Formula	Symmetry	System	Theory	Remark	Result
gaseous Al(O2CH)	-	name: (formato)aluminium	binary-encounter-Bethe (BEB) theory on Hartree-Fock orbitals with an ωB97M-V threshold	not checked against measurements	total ionization cross section at an incident electron energy of 10 eV 0.396 Å²; total ionization cross section at an incident electron energy of 12 eV 0.955 Å²; total ionization cross section at an incident electron energy of 15 eV 1.73 Å²; total ionization cross section at an incident electron energy of 20 eV 3.10 Å²; total ionization cross section at an incident electron energy of 30 eV 5.20 Å²; total ionization cross section at an incident electron energy of 50 eV 6.90 Å²
aluminium nitride	-	N on the Al site (N(Al)), total magnetic moment 0 μB for q = 0 and 1 μB for q = -1, metastable configuration at q = 0	r²SCAN	a lower electronic state was found; such energies were too low in their lab check	vertical emission energy for radiative electron capture at charge state 0 2.06 eV; vertical photoionisation energy for electron release from charge state -1 3.89 eV; vertical photoluminescence energy for hole capture at charge -1 1.02 eV; vertical valence-band-to-defect transition energy, initial charge 0 2.85 eV
perovskite CaZrO3	-	(001) film at -3% biaxial strain, space group P21/m	r2SCAN+rVV10	not checked against measurements	ECoN(Zr) 5.9; maximum atomic displacement of Zr relative to its ideal position 0.00 Å; maximum atomic displacement of O relative to its ideal position 0.70 Å
ZrPtGa	P6̄2m	after r2SCAN structural relaxation	HSE06 + Boltzmann transport with a constant relaxation time	the same calculation in r2SCAN missed its lab check on Hall coefficients for a constant mean free path; so anisotropic that a polycrystal's value can lie far from the mean; numerically unsure, as it hardly conducts in one direction	normal Hall coefficient at 295 K (low field along a, negative for n-type conduction) 2.76 ×10⁻¹⁰ m³/C; ordinary weak-field Hall coefficient at 295 K with the field along the c axis (negative for electron-like carriers) -32.0 ×10⁻¹⁰ m³/C; directionally averaged low-field Hall coefficient R_0 at T = 295 K -8.81 ×10⁻¹⁰ m³/C
m-ZrO₂(1̄11) hydroxylated with 4.5 bridging OH nm⁻²	-	reaction O-H* + Ru(EtCp)(NC4H4) → O-Ru(NC4H4)* + EtCpH (Ru(EtCp)(NC4H4) = (ethylcyclopentadienyl)(pyrrolyl)ruthenium), 1.33 nm² slab cell, gas phase at 10 Pa	transition-state theory on rev-vdW-DF2//r2SCAN+rVV10	this method missed its lab check on sticking probabilities; a higher saddle may lie on the way; an upper limit; with estimated vibrations	log10 of the site-normalised net rate (s⁻¹) at 150 °C, parallel reactions not considered -11.9; log10 of the site-normalised net rate (s⁻¹) at 250 °C, parallel reactions not considered -8.3; log10 of the site-normalised net rate (s⁻¹) at 350 °C, parallel reactions not considered -6.6; log10 of the site-normalised net rate (s⁻¹) at 450 °C, parallel reactions not considered -5.4
unsupported (001) thin film of β-phase (C2/m) Ga₂O₃ with a thickness of 5 cation layers	-	indexing cell: 12.2 × 3.0 × 5.8 Å, adsorbates: none	r2SCAN+rVV10	not checked against measurements	avg. O bond length (O CN = 2, higher-E_vac side) 1.80 Å; average Bader charge of O bonded to 2 cations at the surface with the higher vacuum level -1.20 e; avg. O bond length (O CN = 3, higher-E_vac side) 1.88 Å; average Bader charge of O bonded to 3 cations at the surface with the higher vacuum level -1.30 e
the reaction Ru(dmbd)(CO)3* → Ru(CH3C(CH)C(CH2)CH3)(CO)3* + H* on Ru(0001) precovered with 7.5 NH per nm²	-	1.59 nm² cell, dmbd: 2,3-dimethylbutadiene	r2SCAN+rVV10//rev-vdW-DF2	the same calculation in rev-vdW-DF2 missed its lab check on clean surfaces' barriers	forward activation barrier from the adsorbed reactant 1.19 eV; apparent activation barrier, referenced to the gas-phase reactant -2.45 eV
bare amorphous InGaZnO4	-	C atom (in CH3; bonded to 3 H, and to Ga of the surface) of reacted GaMe3 (split into C2H6Ga (on O) and CH3 (on Ga)), coverage 0.86 per nm²	PBEsol ΔSCF on r2SCAN+rVV10 geometries	its lab check passed, but had no case like this; one small patch, and a learned potential made the glass; other products may be lower	binding energy E_b of the carbon 1s level with respect to the vacuum level of the surface without adsorbates (calibrated to one measured line) 289.09 eV
the gas-phase dissociative electron attachment e⁻ + PtMe2(cod) → PtMe(cod)⁻ (rearranged) + CH3	-	cod: 1,5-cyclooctadiene	ωB97M-V//ωB97X-D3(BJ)	not checked against measurements	thermodynamic threshold (T = 0 K) 1.87 eV
dissociation of adsorbed Al(CH₃)₂Cl into Al(CH₃)₂* and Cl* on Al-terminated RuAl(100)	-	-	RPBE//rev-vdW-DF2	-	forward activation barrier from the adsorbed reactant 0.46 eV; apparent activation barrier, referenced to the gas-phase reactant -0.42 eV
otherwise H-covered Si(001)-2×1	-	band of the Si-H stretch of SiH bonded to Cl and two Si (one mode per cell) at the reacting site before the step Cl* + H* → HCl(g) (with both atoms from the first of two neighbouring top atoms that aren't dimerised (SiH-Cl and GeH-H); each site atom also has an outer H), 2.4 nm² cell	r2SCAN+rVV10	-	average length of the stretching bonds 1.490 Å; axial component of the bond's Cartesian interatomic force constant 15.8 eV/Å²
amorphous HfO₂ surface with an OH density of 6.7 nm⁻²	-	reaction O-H* + HfCp2Cl2 → O-Hf(C5H5)Cl2* + CpH (HfCp2Cl2 = dichlorobis(cyclopentadienyl)hafnium) at a full inhibitor layer of acetic acid (bound by AcOH + OH* → C2H3O2* + H2O; 6.7 per nm²), less one molecule per cell,, lateral cell area: 1.19 nm²	rev-vdW-DF2//r2SCAN+rVV10	not checked against measurements; a surface atom is drawn up, over an unknown barrier; one patch of a glass that a learned potential made	ΔE_r for forming the adsorbed products from the non-interacting reactants -0.76 eV; energy of the separated products relative to the separated reactants -0.38 eV
Cl on O's site in amorphous Ga-Zn oxide (Ga:Zn = 1:5)	-	at an O site originally bonded to Zn at 1.96 Å, Zn at 2.00 Å, Zn at 2.02 Å, Zn at 2.03 Å, Fermi level at the conduction band minimum, against ½Cl2 and ½O2	HSE06 (relaxed in HSE06)	a learned potential made the glass; not checked against measurements; one site in one model; the ion has left its site, so it's more like an interstitial near a neutral vacancy	E^f (q = -1) 3.33 eV
pair of neutral Pd and Xe atoms in vacuum	-	lowest-energy state found, with respect to the isolated atoms	scalar-relativistic MP2	not checked against measurements; less sure, as one determinant describes the pair poorly	interaction potential at an internuclear distance of 0.8 Å 695.5 eV; interaction potential at an internuclear distance of 0.9 Å 444.2 eV
amorphous SiOCN network in which 11% of the atoms are hydrogen (simulation cell Si₄₀O₄₀N₁₈C₁₀H₁₄)	-	reaction Si-N + H2 → Si-H + H-N of one molecule with one Si-N bond, lowest obtained in a survey of bonds of the same type	rev-vdW-DF2 on r2SCAN+rVV10 geometries	barely checked against measurements; the glass is a bond-switching model; probably about 0.2 eV too low, to judge by coupled cluster on molecules	reaction barrier measured from the free molecule and the empty glass 1.76 eV
amorphous mixed oxide of indium, gallium and zinc in the atomic proportions 2:1:2	-	O atom (neighbours Zn at 1.98 Å (which has 4 O), In at 2.05 Å (4 O), Zn at 2.10 Å (4 O), In at 2.12 Å (6 O)), pristine, quenched model 2, 1 eV broadening, energies calibrated against the measured ZnO peak	r2SCAN with half a core hole	such values missed their lab check; a learned potential made the glass	oxygen K-edge XAS onset (0.25 Mb cross-section threshold) 531.41 eV; intensity-weighted mean energy of the O K-edge absorption (528–548 eV) 539.04 eV; location of the 1st of 3 maxima in the O K-edge absorption cross-section 534.0 eV; O K-edge absorption peak energy (2nd of 3 peaks) 537.6 eV; photon energy at the 3rd of 3 O K-edge absorption maxima 540.2 eV
gas-phase negative ion formation via e⁻ + SbH₂(NCO) → SbH(NCO)⁻ + H	-	-	PBE0-D3(BJ)//ωB97X-D3(BJ)	not checked against measurements	thermodynamic threshold (T = 0 K) 0.89 eV
MgHg2	I4/mmm	r2SCAN structure	r2SCAN+SOC + Boltzmann transport with a constant mean free path	the same calculation in r2SCAN missed its lab check	single-band carrier concentration at 295 K from the absolute value of the mean R_H 29.5 ×10²² cm⁻³; Hall-effect mobility at 295 K per nm of carrier mean free path 0.149 cm2/V·s
gas-phase negative ion formation via e⁻ + AsOI₂ → AsI₂⁻ + O	-	-	CCSD(T)//ωB97X-D3(BJ)	not checked against measurements; a ground state's spin is unsure	thermodynamic threshold (T = 0 K) 1.34 eV
lone Si ad-atom on Ag(111)	-	-	r2SCAN+rVV10	-	nearest-neighbor Ag distance at the saddle point of the minimum-barrier hop 2.40 Å; height above the topmost atom of the clean surface at the saddle point of the lowest-barrier hop 1.72 Å; Bader partial charge at the lowest-barrier hop's transition state 0.29 e; abs(m_s) of the adatom from Hirshfeld partitioning, saddle point of the lowest-barrier hop 0.00 μ_B
gas-phase dissociative ionization e⁻ + MoOCl(OMe) → MoOCl⁺ + OCH3 + 2 e⁻	-	-	PBE0-D3(BJ)//ωB97X-D3(BJ)	not checked against measurements	thermodynamic threshold (T = 0 K) 12.28 eV
OH-terminated amorphous SiO₂ (4.1 OH nm⁻²)	-	C atom (in C12H31MoN4; bonded to N and 3 C; one of 2 alike) of reacted Mo(NtBu)2(NMe2)2 (turned into C12H31MoN4 (with H from the slab, on O)), surface concentration Γ = 0.34 nm⁻²	r2SCAN ΔSCF on r2SCAN+rVV10 geometries	its lab check passed, but had no case like this; one small patch, and a learned potential made the glass; the surface is metastable, as it has a lower form; other products may be lower	binding energy E_b of the carbon 1s level with respect to the vacuum level of the surface without adsorbates (calibrated to one measured line) 291.01 eV
B-ditantalum pentoxide	-	interstitial Cu (Cuᵢ)	HSE06	a lower state may be missing; this method missed its lab check on levels	zero-phonon transition energy for hole capture by the q = +1 defect 2.62 eV; Franck-Condon shift d_FC for capture of a hole by a center of charge +1 1.38 eV; ⟨ħω⟩ (h⁺ capture, initial q = +1) 51 meV; lower limit of the Huang-Rhys parameter for hole capture at q = +1 27.0; classical barrier height E_b for nonradiative h⁺ capture at q = +1 0.28 eV; photoluminescence peak energy for radiative recombination of a valence-band hole with the defect in charge state +1 1.23 eV
titanium monosilicide	Pnma	(110) slab, outer planes as cut: Ti/Si/Si/Ti at depths of 0.0/0.4/0.7/1.1 Å, axes: 6.5 × 3.6 × 5.0 Å	rev-vdW-DF2	not checked against measurements	E_vac − E_F 4.25 eV
reaction Rh(acac)(cod)(g) + 53/4 O2(g) → Rh(s) + 13 CO2(g) + 7 H2(g) + 5/2 H2O(g)	-	acac: acetylacetonate, cod: 1,5-cyclooctadiene	CCSD(T) with measured sublimation enthalpies	-	ΔH_r at 298 K -56.70 eV
OH-terminated amorphous Al₂O₃ (7.2 OH nm⁻²)	-	C atom (in CHF2; bonded to H and 2 F, and to O of the surface) of reacted CF2 (turned into CH2F2O (with H2O from the slab, with no bond to the surface)), surface concentration Γ = 0.90 nm⁻²	PBEsol ΔSCF on r2SCAN+rVV10 geometries	not checked against measurements; one small patch, and a learned potential made the glass; the surface is metastable, as it has a lower form; other products may be lower	C 1s chemical shift referenced to the carbon atom bonded to 2 F in the free CF₂ molecule -0.93 eV
transition state in the aqueous oxidation of the Ge-H bond of GeH2(GeH3)-H (a cluster model of germanium) by HO2⁻	-	3 further explicit waters, etchant at 1 mol/L, one-step oxidation; at this point: Ge-O forms, H-O forms, Ge-H breaks and O-O breaks	B3LYP-D4/C-PCM	-	length of the Ge–H bond to the leaving group 1.663 Å; absolute value of the imaginary frequency 766 cm-1; internuclear distance of the nascent Ge–O bond 2.799 Å; bond angle between the attacking and departing groups 15 degrees
α-AlF₃(011̄2) + 1 AlF₃	-	reaction Al(CH3)2* + F* + CH4(g) → Al(CH3)3* + HF(g) at the added Al atom (originally bonded to 5 F), lateral cell area of 1.92 nm²	HSE06-D3(BJ)//r2SCAN+rVV10	not checked against measurements; a state may be metastable	reaction energy ΔE for taking up the ligand 2.85 eV
interstitial Ru in organosilicate glass (SiCOH) with a CH3/Si ratio of 2/3	-	q = +2, midgap Fermi level, mean over the most stable site in each supercell	DD-PBE0 on r2SCAN geometries	not checked against measurements; the glass is a bond-switching model	solution energy with a gas-phase Ru atom as reference 0.06 eV
second transition state in the aqueous cleavage of the Ge-Ge bond of Ge(OGeH3)3-GeH3 (a cluster model of germanium under its native oxide) by OH⁻	-	3 further explicit waters, etchant at 1 mol/L, associative path; at this point: Ge-Ge breaks	ωB97M-V/SMD//B3LYP-D4	-	Wiberg bond order between the central Ge and the leaving Ge 0.18; charge of the central Ge in Knizia's intrinsic atomic orbital scheme 1.67 e; IAO partial charge of the leaving germanium atom -0.34 e
GaN(101̄0) with NH₂ on every surface Ga and H on every surface N, one per atom	-	reaction N-H* + MoO2Cl2 → N-MoO2Cl* + HCl (first ligand exchange), 0.99 nm² slab cell	transition-state theory on RPBE//r2SCAN+rVV10	r2SCAN+rVV10 missed its lab check on barriers; a higher saddle may lie on the way; the products lie above the transition state	lg(k/s⁻¹), adsorbed state → TS, at 100 °C 6.5; lg(k/s⁻¹), adsorbed state → TS, at 200 °C 7.7; lg(k/s⁻¹), adsorbed state → TS, at 300 °C 8.5; lg(k/s⁻¹), adsorbed state → TS, at 400 °C 9.0
α-germanium(II) telluride	R3m	Ti substitutional on Ge (Ti(Ge))	r2SCAN+rVV10 with HSE06 band edges	this method missed its lab check on levels	zero-phonon line energy E_ZPL for capture of an electron by the defect with charge +1 0.38 eV; relaxation energy for electron capture in charge state +1 0.09 eV; spectral width of the emission at T = 300 K (e⁻ capture, initial q = +1) 0.16 eV